single interstitial Ge atom in a-Ru$_{46}$W$_{28}$N$_{26}$, relaxed from the largest voids, site-averaged by PBEsol on r2SCAN geometries (remark: not checked against measurements; a learned potential made the glass; an estimate, as the glass settled further at some sites) -> insertion energy relative to bulk Ge -0.22 eV
TaN (space group P-62m), Zn on Ta's site, the lowest of the inequivalent sites by PBEsol on r2SCAN geometries (remark: not checked against measurements; may not be converged with the cell's size) -> heat of solution of zinc (references: bulk Zn and bulk Ta) 3.04 eV
Ti$_3$SiC$_2$ (titanium silicon carbide) (space group P6$_3$/mmc), Pt$_{\mathrm{Si}}$ defect by PBEsol on r2SCAN geometries (remark: not checked against measurements) -> heat of solution of platinum (references: bulk Pt and bulk Si) 0.40 eV
single interstitial In atom in a-Ru$_{70}$Ta$_{30}$, relaxed from the largest voids, site-averaged by PBEsol on r2SCAN geometries (remark: not checked against measurements; a learned potential made the glass) -> insertion energy relative to bulk In 0.56 eV
TiSi$_2$ (titanium disilicide) (space group Cmcm), W$_{\mathrm{Si}}$ defect, lowest-energy inequivalent site, rich limits bounded by the elemental phases or spontaneous vacancy formation, competing compounds not considered by optB86b-vdW on r2SCAN geometries (remark: not checked against measurements) -> defect formation energy of dissolved W, Ti-rich chemical potentials, bulk W reference 0.95 eV, defect formation energy of dissolved W, Si-rich chemical potentials, bulk W reference 1.80 eV
MoP (molybdenum phosphide) (space group P$\bar{6}$m2), C$_{\mathrm{i}}$ defect, energetically preferred site, surrounded by 3 Mo and 6 P, C chemical potential from diamond by r²SCAN (remark: not checked against measurements) -> dissolution energy neglecting zero-point vibrations 3.93 eV
Ti2AlC (space group P63/mmc), N trapped at a vacancy of C, N next to 6 Ti, including the vacancy's formation, N taken from NH3 with release of H2, removed C referred to the pure element by r²SCAN (remark: not checked against measurements) -> dissolution energy neglecting zero-point vibrations -1.09 eV, solution energy E$_{sol}$ including zero-point energy -1.51 eV
ZrC (zirconium carbide) (space group Fm$\bar{3}$m), Ir$_{\mathrm{C}}$ defect by RPBE on r2SCAN geometries (remark: not checked against measurements) -> Ir impurity formation energy, referenced to bulk Ir and diamond 4.79 eV
Ru2Al3 (space group I4/mmm), C trapped at a vacancy of Ru, C next to 4 Ru and 1 Al, one Al atom moved from its own site to a site of Ru, including the vacancy's formation, C taken from CH4 with release of H2, removed Ru referred to the pure element by r²SCAN (remark: not checked against measurements) -> dissolution energy neglecting zero-point vibrations 5.17 eV, solution energy E$_{sol}$ including zero-point energy 4.60 eV
RhAl (rhodium aluminide) (space group Pm$\bar{3}$m), vanadium substitutional on Al, chemical potentials bounded by the elemental phases or spontaneous vacancy formation, competing compounds not considered by RPBE on r2SCAN geometries (remark: not checked against measurements) -> defect formation energy of dissolved V, Rh-rich chemical potentials, bulk V reference -0.10 eV, defect formation energy of dissolved V, Al-rich chemical potentials, bulk V reference 1.49 eV
Ni2Si (space group Pnma), In on Ni's site, the lowest of the inequivalent sites, rich limits set by the pure elements or spontaneous vacancies, ignoring other compounds by PBEsol on r2SCAN geometries (remark: not checked against measurements) -> defect formation energy of dissolved In, Ni-rich chemical potentials, bulk In reference 3.04 eV, defect formation energy of dissolved In, Si-rich chemical potentials, bulk In reference 2.11 eV
Ti2N (space group P42/mnm), I trapped at a vacancy of N, I next to 8 Ti and 3 N, host Ti displaced off the lattice sites, including the vacancy's formation, I taken from HI with release of H2, removed N referred to the pure element by r²SCAN (remark: not checked against measurements) -> dissolution energy neglecting zero-point vibrations 10.22 eV, solution energy E$_{sol}$ including zero-point energy 10.25 eV
HfB$_2$ (hafnium diboride) (space group P6/mmm), Cr$_{\mathrm{Hf}}$ defect, chemical potentials bounded by the elemental phases or spontaneous vacancy formation, competing compounds not considered by optB86b-vdW on r2SCAN geometries (remark: not checked against measurements; may not be converged with the cell's size) -> defect formation energy of dissolved Cr, Hf-rich chemical potentials, bulk Cr reference 3.30 eV, defect formation energy of dissolved Cr, B-rich chemical potentials, bulk Cr reference 0.18 eV
HfC (space group Fm-3m), B trapped at a vacancy of Hf, B next to 4 C, host C displaced off the lattice sites, including the vacancy's formation, B taken from α-rhombohedral B, removed Hf referred to the pure element by r2SCAN+rVV10 on rescaled r2SCAN geometries (remark: not checked against measurements) -> dissolution energy neglecting zero-point vibrations 7.30 eV
Ni2Al3 (space group P-3m1), Ge on Ni's site, rich limits set by the pure elements or spontaneous vacancies, ignoring other compounds by RPBE on r2SCAN geometries (remark: not checked against measurements) -> defect formation energy of dissolved Ge, Ni-rich chemical potentials, bulk Ge reference 2.00 eV, defect formation energy of dissolved Ge, Al-rich chemical potentials, bulk Ge reference 0.52 eV
Nb$_2$N (diniobium nitride) (space group P$\bar{3}$1m), vanadium interstitial defect by r²SCAN (remark: not checked against measurements; it pushes an atom of N off its site) -> heat of solution of V from bulk vanadium 5.65 eV